{"formula": "HfZr2Pt4Sb4", "sg": "I-42m", "xc": "PET-OMAD-S (machine-learned potential)", "energy of formation [eV per atom]": -0.86}
{"formula": "Ru2VO6", "sg": "P-421m", "xc": "DFT-PBEsol", "density of states within about 0.4 eV of the Fermi level [states/eV per atom]": 0.500, "shear modulus (Hill average) [GPa]": 104.6, "Young's modulus (Hill average) [GPa]": 278.9, "Poisson's ratio (Hill average)": 0.333}
{"formula": "AgAlO₂", "sg": "P6₃/mmc", "case": "under +2.4% shear between [112̄0] and [11̄00]", "xc": "WC", "mean electron mass [electron masses]": 0.49}
{"formula": "Ta₃Zr₃VBi₂", "sg": "P6̄2m", "xc": "SOGGA", "energy of formation [eV per atom]": -0.10}
{"formula": "ordered GeS₀.₂₅Se₀.₂₅Te₀.₅", "sg": "C2/m", "xc": "SevenNet-0 (machine-learned potential)", "shear modulus (Hill average) [GPa]": 36.16, "Young's modulus (Hill average) [GPa]": 90.30, "Poisson's ratio (Hill average)": 0.249, "longitudinal speed of sound in a polycrystal [km/s]": 4.394, "transverse speed of sound in a polycrystal [km/s]": 2.541, "elastic Debye temperature [K]": 289.8}
{"formula": "Ti₂NbCo₆Ni₃", "sg": "R3m", "case": "biaxial ε∥ = -1%, (112̄0) plane", "xc": "DFT-HSE06", "remark": "doubtful: the average over energy may be far from the value at the Fermi level itself, and can even change the other way", "density of states within about 0.4 eV of the Fermi level [states/eV per atom]": 0.481}
{"formula": "Ca₂RhO₄", "sg": "I4/mmm", "xc": "DFT-r2SCAN", "reflectance at 589 nm [%]": 14.69, "refractive index at 589 nm": 2.167, "extinction coefficient at 589 nm": 0.360, "refractive index at 193 nm": 1.901, "extinction coefficient at 193 nm": 1.496}
{"formula": "SnGe₅", "sg": "P2₁/m", "case": "biaxial ε∥ = +1%, (001) plane", "xc": "MACE-MPA-0 (machine-learned potential)", "energy relative to the unstrained cell [meV/atom]": 1.925, "mean in-plane stress, positive in tension [GPa]": 1.203}
{"formula": "ordered Hf₀.₂₅Zr₀.₂₅Ti₁.₅Mn", "sg": "I4/mmm", "case": "P = 10 GPa", "xc": "CHGNet 0.3.0 (machine-learned potential)", "volume [Å³ per atom]": 14.6}
{"formula": "TiNbAs", "sg": "P4/nmm", "xc": "AM05", "density of states within about 0.2 eV of the Fermi level [states/eV per atom]": 0.704}
{"formula": "MgLa₂NiIn", "sg": "P4/mmm", "xc": "r2SCAN-L", "density of states within about 0.2 eV of the Fermi level [states/eV per atom]": 0.848}
{"formula": "Sr₂CoB₂O₆", "sg": "C2/m", "xc": "vdW-DF", "net moment [μB per atom]": 0.27}
{"formula": "Hf₅W₄", "sg": "I4/mmm", "xc": "DFT-r2SCAN", "energy of formation [eV per atom]": 0.09}
{"formula": "Tl4MnSnF12", "sg": "R-3m", "xc": "DFT-PBEsol", "largest spin moment on one atom [μB]": 2.672}
{"formula": "Cu₂CrCl₆", "sg": "R3", "case": "in the unit cell of Cu₂MoCl₆", "xc": "rev-vdW-DF2", "net moment [μB per atom]": 0.22}
{"formula": "InGaAl5P7", "sg": "R3m", "case": "-1% biaxial strain in the (0001) plane", "xc": "DFT-HSE06", "theoretical band gap [eV]": 1.66}